## clean InAs(110) surface, Zn atom (in C2H5Zn; bonded to C, and to As of the surface) of the adsorbed product of the step ZnEt2 → ZnEt* + Et*, surface coverage 0.64 nm⁻²
HSE06 ΔSCF on r2SCAN+rVV10 geometries results
remark: not checked against measurements; the product may have lower forms
Zn 2p3/2 core-level binding-energy shift relative to Zn with 2 C neighbours in gaseous DEZ: -1.14 eV

## unfunctionalized (10-10) face of ZnO in the wurtzite structure, surface Zn atom (bonded to 3 O, and to I of the adsorbate; level with the adsorbate-free surface's top heavy atom) beside reacted SiH2I2 (split into H2ISi (on O and Zn) and I (on Zn)), surface coverage 0.75 nm⁻²
r2SCAN ΔSCF on r2SCAN+rVV10 geometries results
remark: its lab check passed, but had no case like this; other products may be lower
zinc 2p3/2 core-electron binding energy shift (ΔCEBE) from the same level in the substrate: 0.32 eV
initial-state component of the Zn 2p3/2 binding energy shift with respect to the substrate line: 0.35 eV
core-hole screening contribution to the Zn 2p3/2 BE shift relative to the substrate signal: -0.03 eV

## a-InGaZnO4 functionalized with OH at 6.9 groups/nm², Zn atom (bonded to 2 C, and to O of the surface) of intact adsorbed ZnEt2, surface coverage 0.43 nm⁻²
r2SCAN ΔSCF on r2SCAN+rVV10 geometries results
remark: its lab check passed, but had no case like this; one small patch, and a learned potential made the glass; the surface is metastable, as it has a lower form
zinc 2p3/2 core-electron binding energy shift (ΔCEBE) from the same level in the substrate: 0.59 eV
initial-state component of the Zn 2p3/2 binding energy shift with respect to the substrate line: 0.75 eV
core-hole screening contribution to the Zn 2p3/2 BE shift relative to the substrate signal: -0.16 eV

## bare Co(0001) surface, Zn atom (in C2H5Zn; bonded to C, and to 3 Co of the surface) of the adsorbed product of the step ZnEt2 → ZnEt* + Et*, surface coverage 1.19 nm⁻²
r2SCAN ΔSCF on r2SCAN+rVV10 geometries results
remark: not checked against measurements; the product may have lower forms
work-function-corrected Zn 2p3/2 core-level shift relative to Zn bonded to 2 C in gaseous ZnEt2 (adsorbate-free surface Φ added): -2.22 eV
initial-state part of the Zn 2p3/2 shift (relative to Zn bonded to 2 C in gaseous ZnEt2, after adding the adsorbate-free surface's work function): 0.83 eV
final-state (screening) part of the Zn 2p3/2 shift (relative to Zn bonded to 2 C in gaseous ZnEt2, after adding the adsorbate-free surface's work function): -3.05 eV

## bare C54-TiSi2(001), Zn atom (bonded to 2 C, and to 2 Si and 2 Ti of the surface) of intact adsorbed ZnMe2, coverage 0.64 per nm²
RPBE ΔSCF on r2SCAN+rVV10 geometries results
remark: not checked against measurements; the thin slab distorts; the surface is metastable, as it has a lower form
core-level Zn 2p3/2 binding-energy shift (relative to Zn bonded to 2 C in gaseous ZnMe2, after adding the adsorbate-free surface's work function): -3.35 eV